First-principles data

We ran PBE0 on Zn5PbS4Se2 in P3m1, No. 156 and found that its calculated energy gap is 1.33 eV.
When a nanosheet of Sn3TiSe8 is calculated with LDA, the calculated energy gap is 0.00 eV.
When TaCaO2 in C2/m, No. 12 (at the lattice parameters of CaVO2) is calculated with HSE06, the calculated energy gap is 0.00 eV.
In the lab, ZrSiO4 (phase not stated) shows a band gap of 6.5 eV (approximate). When zirconium(IV) silicate in R-3m, No. 166 is calculated with LDA, the calculated energy gap is 1.40 eV.
We ran evGW0@PBEsol on NaF5 in I41/amd, No. 141 (pressure: 5 GPa) and found that its calculated energy gap is 2.00 eV.
When LaLuAl2O6 in P4/mmm is calculated with HSE06, the calculated energy gap is 4.73 eV.
When NiRhSi3Ge in Cm, No. 8 is calculated with HSE06, the calculated energy gap is 0.00 eV.
When Re2Ti2S7Te in Pm, No. 6 (at the lattice parameters of W2Re2S7Te) is calculated with rev-vdW-DF2, the calculated energy gap is 0.00 eV.
When Hf3Zr2VN6 in P3m1 (-1% biaxial strain in the (0001) plane) is calculated with r²SCAN, the calculated energy gap is 0.00 eV.
When Ru2Ni4CoGe4 in P3m1, No. 156 is calculated with HSE06, the calculated energy gap is 0.00 eV.
We ran r²SCAN+D3(BJ)-ATM on C6H10Cl4N4Sn in P-1, No. 2 (pressure: 2 GPa) and found that its calculated energy gap is 1.67 eV.
When InAl5As5Sb in Cm (-0.8% uniaxial strain along [010]) is calculated with MS1, the calculated energy gap is 1.34 eV.
When Tl4Ag4S6TeSe in P1, No. 1 (+2.4% strain applied along the [001] axis) is calculated with PBEsol, the calculated energy gap is 0.00 eV.
We ran rVV10 on C6H8N2 in P21/c, No. 14 (pressure: 3 GPa) and found that its calculated energy gap is 2.19 eV.
Experimentally, CuAlSe2 (I-42d) has a band gap of 2.67 eV (direct). We ran optB86b-vdW+U on chalcopyrite copper aluminum selenide and found that its calculated energy gap is 1.44 eV.
When CaScS2 in R-3m is calculated with mBEEF, the calculated energy gap is 0.00 eV.
When Al4CdSbAs3Se in Pm, No. 6 (+0.75% isotropic strain within the (100) plane) is calculated with PBE0-1/3, the calculated energy gap is 2.79 eV.
We ran SCAN+rVV10 on NiRb4O4 in C2/m, No. 12 and found that its calculated energy gap is 0.18 eV.
When digallium tetrabromide in C2/m, No. 12 (pressure: 3 GPa) is calculated with SOGGA11, the calculated energy gap is 2.82 eV.
We ran LDA on RbKCu2C4 in P-4m2 (at 6 GPa) and found that its calculated energy gap is 1.14 eV.
We ran PBEsol on VFeRhPt in Pmmm (at 6 GPa) (remark: doubtful) and found that its calculated energy gap is 0.00 eV.
When ordered In0.5Al0.5Sb in P-4m2, No. 115 (pressure: 2 GPa) is calculated with r²SCAN, the calculated energy gap is 1.07 eV.
When Co5Mn4 in I4/mmm, No. 139 is calculated with r²SCAN, the calculated energy gap is 0.00 eV.
When Cu3SbTe4 in P-43m is calculated with HSE06, the calculated energy gap is 0.00 eV.